Computed values

Compound & Symmetry & Method & Remark & Energy of mixing from Ba2Au2Sn and Sr2Au2Sn in the Immm structure [meV/atom] \\
\hline
BaSrAu2Sn & C2 & SCAN+rVV10 & doubtful: it includes the strain energy of another functional's geometry & 11.40 \\
monoclinic ordered Ba$_{1.5}$Sr$_{0.5}$Au$_{2}$Sn & #5 & SCAN+rVV10 & doubtful: it includes the strain energy of another functional's geometry & 6.570 \\